Computed values

BeCdSe2 (space group No. 122), T/K = 300 by DFT-r2SCAN => median free path (heat carriers) 160 nm, median speed (heat carriers) 2.2 km/s, median lifetime (heat carriers) 72 ps